First-principles data

| crystal | case | functional | remark | result |
|---|---|---|---|---|
| reaction Al(Me-amd)I2* → AlI2* + Me-amd* on Al/Cu-terminated η2-CuAl(001) (axes b < c < a) | Me-amd: N,N'-dimethylacetamidinate | RPBE//rev-vdW-DF2 | this method puts whole depositions too far uphill | reaction energy (each species adsorbed separately) -0.24 eV |
| RhCl3 adsorbed on Si-terminated MnP-type RhSi(011) (axes b < a < c) precovered with 7.6 CH3 per nm² | 1.58 nm² cell | rev-vdW-DF2 | this method missed its lab check on clean surfaces; the layer rearranges into a higher form than its reference, and a lower one may exist; an adsorbed state may be short-lived; it may split as it lands; the search may have missed a lower arrangement of the layer | change in adsorption energy from the clean surface (positive if weaker) 2.24 eV |